Q: What does r2SCAN give for Ti5FeNi4 [P4/mmm]?
A: The mean atomic volume is 13.4 Å3/atom.

Q: What does r2SCAN give for LaRh2GeN [Cmcm]?
A: The imaginary part of the dielectric constant due to interband transitions at 0.5 eV is 84, the imaginary part of the dielectric constant due to interband transitions at 0.75 eV is 47, the imaginary part of the dielectric constant due to interband transitions at 1 eV is 30, the imaginary part of the dielectric constant due to interband transitions at 1.25 eV is 26, the imaginary part of the dielectric constant due to interband transitions at 1.5 eV is 20 and the imaginary part of the dielectric constant due to interband transitions at 2 eV is 15.

Task: estimate the r2SCAN result for CrNiRuAl [F-43m].
Answer: color coordinate L* 77, redness (a*) 1, CIELAB yellow-blue coordinate b* -2 and chroma (C*ab) 2

Q: What does r2SCAN+rVV10 give for RbLiHfSe3 [P21/m]?
A: The DOS effective mass md* of the conduction band is 1.7 m_e, the effective density of states at the conduction band edge at 300 K is 5.6e+19 per cm³, the energy separation between the two lowest conduction bands is 0.31 eV, the mh is 0.83 m_e, the effective hole mass for density of states calculations is 1.9 m_e and the hole effective density of states (Nv) at 300 K is 6.5e+19 per cm³.

Task: estimate the r2SCAN result for Li3CuNp2S6 [C2/m].
Answer: energy separation to the next valence band of the same spin 0.05 eV

Q: What does r2SCAN give for La2Mo2C3 [C2/m]?
A: The electric field gradient Vzz at La is -17.2 ×10²¹ V/m², the EFG asymmetry parameter η at the La site is 0.68, the abs(CQ) for La is 85.8 MHz, the frequency of the uppermost La NQR line is 17.5 MHz, the electric field gradient Vzz at Mo is -19.2 ×10²¹ V/m² and the EFG asymmetry parameter η at the Mo site is 0.34.

Task: estimate the r2SCAN result for InHfIrO6 [P42nm].
Answer: C11 262 GPa, C12 191 GPa, C13 171 GPa, C33 403 GPa, C44 90.6 GPa and C66 183 GPa

Task: estimate the r2SCAN+rVV10 result for CaYAgSe3 [P21/m].
Answer: B/G 2.44, compressional wave velocity 3.91 km s⁻¹, shear sound velocity 2.01 km s⁻¹, average speed of sound 2.25 km s⁻¹, Debye temperature θD 231 K and minimum lattice thermal conductivity κ_min 0.52 W m-1 K-1